tritin tetraoxide (Pbam) / r²SCAN / strong optical absorption onset E_onset at 10 μm⁻¹: 2.617 eV / reflectance at 589 nm: 20.31 % / refractive index at a wavelength of 589 nm: 2.640 / extinction coefficient k at 589 nm: 0.038 / refractive index at a wavelength of 193 nm: 1.855 / extinction coefficient k at 193 nm: 1.160
Mg4SnSe2STe2 (Pm) / r²SCAN / strong optical absorption onset E_onset at 10 μm⁻¹: 2.248 eV / reflectance at 589 nm: 34.21 % / refractive index at a wavelength of 589 nm: 3.807 / extinction coefficient k at 589 nm: 0.197 / refractive index at a wavelength of 193 nm: 1.974 / extinction coefficient k at 193 nm: 2.200
orthorhombic mercury oxide / r2SCAN+rVV10 / strong optical absorption onset E_onset at 10 μm⁻¹: 2.806 eV / reflectance at 589 nm: 21.77 % / refractive index at a wavelength of 589 nm: 2.725 / extinction coefficient k at 589 nm: 0.240 / refractive index at a wavelength of 193 nm: 1.835 / extinction coefficient k at 193 nm: 1.052 [experiment: refractive index 2.5 (293 K)]
Cu4InGaAl2S8 (Amm2) / HSE / strong optical absorption onset E_onset at 10 μm⁻¹: 3.675 eV / reflectance at 589 nm: 19.05 % / refractive index at a wavelength of 589 nm: 2.548 / extinction coefficient k at 589 nm: 0.028 / refractive index at a wavelength of 193 nm: 2.695 / extinction coefficient k at 193 nm: 1.653